crystal, space group, system, functional, result
monoclinic NiCuO2, C2/m, spins up-up-down, r2SCAN meta-GGA, electronic DOS in a window of about ±0.4 eV centered on the Fermi energy 0.391 states/eV per atom; spin polarization ratio near the Fermi energy 7.49 %; max. atomic spin moment ms 1.527 μB; relative energy E_rel (ferromagnetic start = 0) 228.1 meV per Ni atom
tetragonal InBi (indium monobismuthide), I4/m, -, r²SCAN-L, electronic DOS in a window of about ±0.2 eV centered on the Fermi energy 0.524 states/eV per atom